Q: What does DFT (r2SCAN) give for a neutral Se-on-P antisite in AlPSe3 in C2/m (30-atom cell) (remark: doubtful: the run may have ended in a false, metastable or unconverged electronic or spin state)?
A: The total spin moment per cell is 0.000 μB and the max. atomic spin moment m_s is 0.000 μB.

Q: What does GAM give for Pd-site Mo (site 3 of 3) in tetragonal palladium(II) sulfide (1 in every 16 substituted)?
A: The total spin moment per cell is 3.926 μB and the max. atomic spin moment m_s is 2.833 μB.